Simulation summary

compound; system; method; remark; core-level N 1s binding-energy shift (relative to N bonded to C and W in gaseous W(NtBu)2(NMe2)2) [eV]
α-cristobalite SiO2(101) with 4.9 single silanols per nm²; "N atom (in C10H24N3W; bonded to C and W; one of 2 alike) of the adsorbed product of the step O-H* + W(NtBu)2(NMe2)2 → O-W(NtBu)2(NMe2)* + HNMe2, coverage 0.61 per nm²"; PBEsol ΔSCF on r²SCAN+rVV10 geometries; "not checked against measurements; the product may have lower forms"; 0.54